{"formula": "2H-tungsten telluride", "sg": "P63/mmc", "case": "isolated sheet, 4 layers", "xc": "vdW-DF2", "remark": "doubtful", "me* [m_0]": 0.34}
{"formula": "B6N3As2P", "sg": "P31m", "xc": "GFN1-xTB (tight binding)", "me* [m_0]": 0.56}
{"formula": "K3MgCd2F9", "sg": "P-3m1", "xc": "DFT-r2SCAN", "me* [m_0]": 0.53}
{"formula": "Pb2Al3GaO8", "sg": "P1", "xc": "DFT (LDA)", "remark": "doubtful", "me* [m_0]": 1.06}
{"formula": "3R-molybdenum(IV) selenide", "case": "isolated sheet, 2 layers", "xc": "r²SCAN+rVV10", "me* [m_0]": 0.52}
{"formula": "MgCd2C3N6", "sg": "C2/m", "xc": "mBJ", "remark": "doubtful", "me* [m_0]": 0.97}
{"formula": "BiSbBr6", "sg": "C2", "xc": "DFT-PBE", "me* [m_0]": 0.61}
{"formula": "Ba4Zr2HfTiO12", "sg": "I4mm", "xc": "DFT-PBEsol", "me* [m_0]": 0.62}
{"formula": "Sn2SSe", "sg": "Amm2", "case": "isolated sheet, 2 layers", "xc": "DFT (LDA)", "me* [m_0]": 0.09}
{"formula": "InGaAl2Se6", "sg": "R3", "xc": "DFT-r2SCAN", "me* [m_0]": 0.08}
{"formula": "Hf2ZrS2Se4", "sg": "Cm", "case": "isolated sheet, 2 layers", "xc": "PBE+D3(BJ)", "remark": "doubtful", "me* [m_0]": 0.38}
{"formula": "beta-AlGaO3", "sg": "C2/m", "xc": "BLYP", "me* [m_0]": 0.32}